Computed values

Crystal; System; Functional; Remark; Result
m-hafnium dioxide; H(i)–Nb(Hf) pair, overall spin moment 1 μB when the defect charge is +1, 0 μB when it is 0, metastable arrangement when it is +1; HISS; "a lower electronic state was found; such values missed their lab check"; "lattice relaxation energy in charge state +1, starting from the relaxed structure of charge state 0 3.33 eV; lattice relaxation energy in charge state 0, starting from the relaxed structure of charge state +1 2.28 eV"
interstitial Ti defect in the near-interface region of model 2 of the SiO2/Si(001) stack; 1.0 Å into the Si from interface 1, bonded to 3 O + 1 Si at charge +2, bonded to 3 O + 1 Si at charge -1; TASK; "one site in one model; one charge is only metastable; not converged with the cell's size"; thermodynamic charge-state transition energy (+2/+1) from the top of the silicon valence band -1.13 eV
Ti–O bond cleavage in Ti(OH)3-OTi(OH)3 (a cluster model of TiO2) by HCl in aqueous solution; via initial addition of the incoming ligand to the metal, 1 M etchant as a preformed complex, 3 added explicit waters; PBE0-D3(BJ)/SMD//B3LYP-D4; "this method missed its lab check; includes the metal's uptake of water; the metal may hold too few waters; forms with a further bridge, which can be much lower, were left out"; "Gibbs free energy of the reactant complex relative to the separated reactants at 25 °C -26.6 kJ mol⁻¹; activation free energy from the separated reactants to the first transition state (Ti–Cl bond formation) at 25 °C -7.2 kJ mol⁻¹; Gibbs energy with respect to the infinitely separated reactants of the intermediate with the bond intact and a new group other than water coordinated to the metal at 25 °C -3.8 kJ mol⁻¹; relative free energy of TS2 at 25 °C (Ti-O cleavage, separated reactants taken as zero) 32.7 kJ mol⁻¹; free energy of the product complex with respect to the isolated reactants at 25 °C 15.7 kJ mol⁻¹"
clean (-111) face of ZrO2 in the monoclinic phase; "F atom (bonded to C, and to Zr of the surface; F-C 1.49 Å, F-surface Zr 2.51 Å) of intact adsorbed hexafluorobutadiene, θ = 0.75 nm⁻²"; r2SCAN+rVV10; at best metastable, as a reacted form is lower; Δz above the uppermost heavy atom of the adsorbate-free surface 1.0 angstrom
TiSi2(C54)(001), rearranged from the bare surface, at 5.1 adsorbed N per nm²; 1.57 nm^2 surface supercell; r2SCAN+rVV10; a rebuilt layer, which a real surface needn't reach; N_broken (back bonds, per cell) 18
(101)-oriented alpha-cristobalite SiO2 with 4.9 Q3 Si-OH surface sites per nm²; band of the bend of OH bonded to Si (one mode per cell) at the reacting site before the step Hf-O-H* + InMe3 → Hf-O-InMe2* + CH4 (earlier: HfCl4 binds at O-H and loses Cl as HCl, then H2O replaces the grafted group's Cl with OH, releasing HCl (three times)), supercell cross-section 1.6 nm²; rev-vdW-DF2; not checked against measurements; I_IR per cell (E ⊥ surface) 25 km/mol
monoclinic HfO2(001) film on an amorphous SiO2 substrate; "O atom (bonded to 1 Si at 1.64 Å and 2 Hf at 2.17 to 2.27 Å; 2.1 Å from the defect's centre; 0.1 Å into the monoclinic HfO2 from the interface) at an O vacancy (charge +2; 0.7 Å into the monoclinic HfO2 from the interface) in a stack"; r2SCAN ΔSCF on HSE06 geometries; "atoms' shifts narrowly missed their lab check; one small model of the interface"; change in the same atom's O 1s binding energy on introducing the defect 1.36 eV
Si0.5Ge0.5(100)-(2×1) with the dangling bond of every dimer atom saturated by one H; "surface Si atom (bonded to 3 Ge, and to N of the adsorbate; level with the adsorbate-free surface's top heavy atom) beside reacted NH (turned into NH2 (with H from the slab, on Si)), θ = 0.82 nm⁻²"; r2SCAN+rVV10; "one random arrangement of the alloy; other products may be lower"; "smallest bonded Si–Ge distance 2.38 angstrom; Si-Ge bond length (max) 2.47 angstrom; Si(surface)-N(adsorbate) bond distance 1.72 angstrom"
single O vacancy near where noncrystalline Al2O3 meets the (001) face of SnO; 6.0 Å into the amorphous Al2O3 from interface 1, total charge 0, reaction: the O vacancy + H2 → 2 H on its cations; r2SCAN+rVV10; "one path at one site in one model; not checked against measurements"; "ΔE_IS vs. neutral site + H2(g) 0.17 eV; transition-state energy relative to the isolated neutral site and gas-phase H2 0.69 eV; final-state energy, E_FS, with the bare neutral site and H2 in the gas phase as the energy zero -1.35 eV"
amorphous In-Ga-Zn oxide (In:Ga:Zn = 10:1:1); In atom (bonded to 6 O at 2.13 to 2.27 Å), defect-free, quenched sample 6; DFT (r2SCAN); "such values missed their lab check, which had only other elements; a learned potential made the glass"; "¹¹⁵In C_Q -129 MHz; asymmetry parameter of the nuclear quadrupole interaction 0.84"
antipolar orthorhombic (Pbca) Hf0.5Zr0.5O2 doped with 12.5 cat.% Gd, charge-compensated by oxygen vacancies on 3.12% of the O sites; in-plane lattice fixed to the polar phase's (111) plane at -2% biaxial strain, most stable orientation of this phase, one Hf14Zr14Gd4O62 special quasirandom structure; r2SCAN+rVV10; -; "volume per cation 33.63 Å^3; in-plane film stress, averaged over the two in-plane directions (tensile > 0) -6.6 GPa"
decomposition of adsorbed Al(N(CH3)2)3 to Al(N(CH3)2)2* + N(CH3)2* on the Al-terminated Ni2Al3(10-11) slab; -; harmonic transition-state theory on optB88-vdW//rev-vdW-DF2; the same calculation in rev-vdW-DF2 missed its lab check on barriers; "log10 of the rate constant of the forward reaction in s⁻¹ at 200 °C 3.7; log10 of the rate constant of the forward reaction in s⁻¹ at 300 °C 5.4; log10 of the rate constant of the forward reaction in s⁻¹ at 400 °C 6.5; common logarithm of the rate constant of the back reaction in s⁻¹ per site, at 300 °C and unit coverages 5.1; reactive sticking coefficient at 300 °C (log10) 0.0"
isolated Sb adatom on the clean p(2×2) buckled-dimer Si(100) surface; prior to any reaction with the substrate; rev-vdW-DF2; "the same calculation in r2SCAN+rVV10 missed its lab check; the intact adatom is only metastable"; binding energy relative to the free atom (positive = bound) 2.96 eV
tungsten diselenide; primary knock-on tungsten atom, 2H phase, Se coordination 6, 150 atoms, 0 K, r2SCAN+rVV10 a and c, recoil ~3° from the direction of one bond, toward the neighbour, 3° from the nearest bond, polar angle 131° from c, impact parameter 0.1 Å relative to the Se atom 2.5 Å ahead, one trajectory, recoil energy 17.2 eV; HSE06 on r2SCAN geometries; not checked against measurements; trajectory's peak potential energy above that of the defect-free crystal 15.65 eV
Pt(MeCp)Me3 adsorbed on fluorinated anatase TiO2(101), with 5.2 terminal F and 5.2 bridging F per nm²; coverage 0.86 per nm², intact; r2SCAN+rVV10; the gap nearly closes, so it's sensitive to the cell and method; "E_def(surface) 0.17 eV; adsorbate deformation energy 0.09 eV; interaction energy (E_int) of the distorted fragments, adsorbate and surface -1.04 eV; nonlocal dispersion contribution to the adsorption energy -0.41 eV"
a 4-atom Nb cluster on bare β-Si3N4(0001); lowest form found, unreacted with the surface; rev-vdW-DF2; "the same calculation in r2SCAN+rVV10 missed its lab check; an atom lies within the surface; rests on an intact structure that is metastable against reacting with the surface; a cluster fell apart in this method; the surface is metastable, as it has a lower form"; "energy released per atom when isolated adatoms aggregate into the cluster (positive if exothermic) -0.20 eV; energy cost of splitting off one atom as an isolated adatom 0.30 eV"